Computed values

Ca3C3Se (No. 187) by r²SCAN+SOC → Seebeck tensor component Saa at 900 K without doping 475 μV K⁻¹, intrinsic Seebeck coefficient along the c axis at 900 K -443 μV K⁻¹
MgHgS2 (No. 26) by DFT-r2SCAN → nearest-neighbour bond length d(Mg–S) 2.45 Å, nearest-neighbour bond length d(Hg–S) 2.57 Å